DFT results

| crystal | space group | case | functional | remark | Fermi contact term for ⁶⁹Ga [MHz] | ⁶⁹Ga anisotropic hyperfine parameter b (A∥ = a + 2b) [MHz] |
|---|---|---|---|---|---|---|
| wurtzite gallium mononitride | - | interstitial Fe atom (Fe_i), charge +3, spin 5/2, about C3v symmetry, nucleus: Ga with 4 N at 1.88 to 2.06 Å and 1 Fe at 2.54 Å, 2.54 Å from the atom with the most spin, mean of 3 alike | hybrid DFT (HSE06) | the isotropic part lacks core polarization | -7.46 | -0.52 |
| InGaZnO4 (indium gallium zinc oxide) | P2/m | Cr on the Ga site (CrGa), Ga and Zn ordered in rows, charge +2, spin 1/2, about Cs symmetry, nucleus: Ga with 5 O at 1.86 to 2.10 Å, 3.33 Å from the atom with the most spin, mean of 2 alike | r²SCAN on HSE06 geometries | the isotropic part lacks core polarization; in a test radical the isotropic part was over 25% off the all-electron value | 7.18 | 0.39 |
| beta-gallium sesquioxide | C2/m | Mn on the Ga site (MnGa), charge 0, spin 2, on the Ga site with 6 O at a mean 2.00 Å, about C1 symmetry, nucleus: Ga with 6 O at 1.94 to 2.07 Å, 3.06 Å from the atom with the most spin, mean of 2 alike | PBEsol on HSE06 geometries | the isotropic part lacks core polarization | 13.9 | 0.81 |